With r2SCAN meta-GGA, we obtain for Pb4Zr3TiO12 (P1) (remark: signs depend on the cell's orientation) an e21 coefficient of 2.46 C/m², an e22 coefficient of 4.84 C/m², an e23 coefficient of 2.74 C/m², an e24 coefficient of 1.11 C/m², an e25 coefficient of 0.64 C/m² and an e26 coefficient of -0.46 C/m².
With r2SCAN+U and HSE06, we obtain for NiTi3Sn2(PO4)6 (R3, No. 146) (remark: signs depend on the cell's orientation) an e11 coefficient of 0.00 C/m², an e14 coefficient of 0.00 C/m², an e15 coefficient of -0.24 C/m², an e22 coefficient of 0.03 C/m², an e31 coefficient of -0.41 C/m² and an e33 coefficient of -0.71 C/m².
With r2SCAN+rVV10 and r2SCAN, we obtain for Sr3As4 (Fdd2, No. 43) (remark: signs depend on the cell's orientation) an e15 coefficient of -0.19 C/m², an e24 coefficient of 0.04 C/m², an e31 coefficient of -0.05 C/m², an e32 coefficient of -0.04 C/m² and an e33 coefficient of -0.19 C/m².
Calculations on In4Sn3O12 (P1, No. 1) with r2SCAN meta-GGA (remark: signs depend on the cell's orientation) yield an e11 coefficient of -0.28 C/m², an e12 coefficient of 0.08 C/m², an e13 coefficient of 0.11 C/m², an e14 coefficient of -0.12 C/m², an e15 coefficient of -0.04 C/m² and an e16 coefficient of 0.10 C/m².
Calculations on Ag3NbSe2S2 (Cmm2) with r2SCAN+rVV10 and r2SCAN (remark: signs depend on the cell's orientation) yield an e15 coefficient of 0.04 C/m², an e24 coefficient of -0.05 C/m², an e31 coefficient of 0.04 C/m², an e32 coefficient of -0.05 C/m² and an e33 coefficient of -0.01 C/m².
With r2SCAN+rVV10 and r2SCAN, we obtain for CdIn4P4Se (R3m) (remark: signs depend on the cell's orientation) an e15 coefficient of -0.05 C/m², an e22 coefficient of -0.07 C/m², an e31 coefficient of -0.06 C/m² and an e33 coefficient of 0.11 C/m².
Calculations on ordered CdTe0.25Se0.5S0.25 (I-42m, No. 121) with r2SCAN+rVV10 and r2SCAN (remark: signs depend on the cell's orientation) yield an e14 coefficient of 0.21 C/m² and an e36 coefficient of 0.19 C/m².
Calculations on KCu2NbSe4 (Ama2, No. 40) with r2SCAN+rVV10 and r2SCAN (remark: signs depend on the cell's orientation) yield an e15 coefficient of 0.30 C/m², an e24 coefficient of 0.06 C/m², an e31 coefficient of 0.03 C/m², an e32 coefficient of 0.03 C/m² and an e33 coefficient of 0.12 C/m².
With r2SCAN meta-GGA, we obtain for Li2SiF6 (lithium fluorosilicate) (P321, No. 150) (remark: signs depend on the cell's orientation) an e11 coefficient of 0.08 C/m² and an e14 coefficient of 0.09 C/m².
Calculations on K2ZnSi2O6 (C2221, No. 20) with r2SCAN meta-GGA (remark: signs depend on the cell's orientation) yield an e14 coefficient of -0.20 C/m², an e25 coefficient of -0.18 C/m² and an e36 coefficient of -0.18 C/m².
Calculations on BiScCr2O6 (R3, No. 146) with r2SCAN+U and HSE06 (remark: signs depend on the cell's orientation) yield an e11 coefficient of 0.11 C/m², an e14 coefficient of -0.16 C/m², an e15 coefficient of 0.03 C/m², an e22 coefficient of 0.17 C/m², an e31 coefficient of -0.79 C/m² and an e33 coefficient of -2.04 C/m².
With r2SCAN meta-GGA, we obtain for ordered LiTa0.5Nb0.5O3 (P4mm, No. 99) (remark: signs depend on the cell's orientation) an e15 coefficient of 1.40 C/m², an e31 coefficient of 0.38 C/m² and an e33 coefficient of 3.01 C/m².
With r2SCAN meta-GGA, we obtain for Ag2MgTiS4 (I-4) (remark: signs depend on the cell's orientation) an e14 coefficient of 0.28 C/m², an e15 coefficient of -0.05 C/m², an e31 coefficient of -0.03 C/m² and an e36 coefficient of 0.20 C/m².
With r2SCAN meta-GGA, we obtain for AgBO2 (silver metaborate) (Cc, No. 9) (remark: signs depend on the cell's orientation) an e31 coefficient of 0.01 C/m², an e32 coefficient of -0.02 C/m², an e33 coefficient of -0.30 C/m² and an e35 coefficient of -0.16 C/m².
With r2SCAN meta-GGA, we obtain for BaSrW2O8 (I-4m2) (remark: signs depend on the cell's orientation) an e15 coefficient of 0.06 C/m² and an e31 coefficient of 0.01 C/m².
Calculations on TlV3O6(SeO3)2 (P63, No. 173) with r2SCAN meta-GGA (remark: signs depend on the cell's orientation) yield an e14 coefficient of 0.08 C/m², an e15 coefficient of -0.05 C/m², an e31 coefficient of -0.16 C/m² and an e33 coefficient of -0.24 C/m².